* NbLiO3 (space group R3c), cleavage fracture on (01-12) planes, LiNbO3-type lattice, fracture surfaces ending in Li and O respectively, their top layers 0.98 Å apart in the bulk: r²SCAN (remark: not checked against measurements; may depend on the slab's thickness) Griffith work of fracture after relaxation in a 1×1 in-plane cell (both fracture surfaces together) 1.80 J/m², unrelaxed work of separation (both surfaces combined) 2.69 J/m², unrelaxed cleavage energy per broken bond 0.59 eV
* InAs (space group F-43m), cleavage fracture on (110) planes, cleaved between atomic layers 2.16 Å apart, each surface terminated by both In and As: HSE06 on r2SCAN geometries (remark: not checked against measurements) Griffith work of fracture after relaxation in a 1×1 in-plane cell (both fracture surfaces together) 1.069 J/m²